Computed values

With r2SCAN+rVV10 shifted to the HSE06 gap, we obtain for KZnPdCl6 [C2, monoclinic] a refractive index in the long-wavelength limit of 1.95, a high-frequency dielectric constant of 3.80, an optical constant n at 589 nm of 2.00, an optical anisotropy Δn in the long-wavelength limit of 0.127, a birefringence Δn at 589 nm of 0.155 and an E_onset (direct absorption, α = 1/μm) of 1.95 eV. Calculations on SrZnIn [Pnma] with r2SCAN yield a width of the photon-energy range with hyperbolic dispersion of 0.00 eV and an avg. Im ε_inter for λ from 800 to 2500 nm of 27. With r2SCAN, we obtain for TaV2B [Cmcm, orthorhombic] an imaginary part of the interband dielectric function at 3 eV of 19 and an imaginary part of the interband dielectric function at 5 eV of 13. With r2SCAN+rVV10, we obtain for CsRbSnS3 [C2/m, monoclinic] a splitting of the top two valence bands of 0.00 eV. With r2SCAN, we obtain for SrMgRhSn2 [P4/nmm, tetragonal] a Sr 4d PDOS at E_F (states/eV/Sr atom) of 0.37, a Rh 4d PDOS at E_F (states/eV/Rh atom) of 0.56, a Sn 5s PDOS at E_F (states/eV/Sn atom) of 0.042 and a Sn 5p PDOS at E_F (states/eV/Sn atom) of 0.46. Calculations on C28H36N2 [P-1, triclinic] with HSE06 yield a computed energy gap of 5.23 eV. Calculations on Sr3GaTi2O9 [P-3m1, trigonal] with HSE06 yield a computed energy gap of 0.00 eV. Calculations on Na4Sc3InS8 [R-3m] with r2SCAN shifted to the HSE06 gap yield a refractive index in the long-wavelength limit of 2.36, a high-frequency dielectric constant of 5.56, an optical constant n at 589 nm of 2.53, an optical anisotropy Δn in the long-wavelength limit of 0.174, a birefringence Δn at 589 nm of 0.263 and an E_onset (direct absorption, α = 1/μm) of 2.40 eV. Calculations on Mn3Fe(PO4)6 [R3, rhombohedral] with r2SCAN+U yield an O 2p electron count per atom (filled states) of 4.9 and an occupied O 2p band center relative to the Fermi level of -2.92 eV. Calculations on Ti2TaSb [Ama2, orthorhombic] with r2SCAN yield a plasma frequency ω_p of 2.82 eV, a root mean square (RMS) electron velocity on the Fermi surface of 2.55 ×10⁵ m/s, an interconnect figure of merit ρλ of 17.2 ×10⁻¹⁶ Ω m², a minimum unscreened plasma frequency of 2.74 eV, a maximum plasma frequency of 2.88 eV and a product of resistivity and electron mean free path along the most favourable axis of 16.6 ×10⁻¹⁶ Ω m². With r2SCAN+rVV10 shifted to the HSE06 gap, we obtain for K2CeBiSe4 [P2/m, monoclinic] a refractive index in the long-wavelength limit of 2.34, a high-frequency dielectric constant of 5.47, an optical constant n at 589 nm of 2.45, an optical anisotropy Δn in the long-wavelength limit of 0.178, a birefringence Δn at 589 nm of 0.221 and an E_onset (direct absorption, α = 1/μm) of 4.09 eV. With r2SCAN, we obtain for TbMoO4F [P21/c, monoclinic] a rigidity modulus of 40.0 GPa, an elastic modulus (E) of 105 GPa, a negative ratio of transverse to axial strain of 0.31, a mass per unit volume of 5.69 g/cm3, a bulk modulus of elasticity of 91.7 GPa and an elastic anisotropy index Aᵁ of 0.16.